First-principles data

- cubic diamond (carbon), O at a substitutional site next to O at a substitutional site (O<sub>C</sub>–O<sub>C</sub>), charge -1, spin 1/2, about Cs symmetry: r2SCAN on HSE06 geometries net spin on all the C atoms 0.88 electrons, net spin on all the O atoms 0.12 electrons
- 4H-silicon carbide, Ti on the Si site next to a Si-on-C antisite (Ti<sub>Si</sub>–Si<sub>C</sub>), 4H polytype, charge +3, spin 1/2, on the quasi-cubic site of C and the quasi-cubic site of Si, about Cs symmetry: DD-PBE0 on HSE06 geometries (remark: the ground state is unsure) net spin on all the C atoms 0.17 electrons, net spin on all the Si atoms 0.26 electrons, net spin on all the Ti atoms 0.57 electrons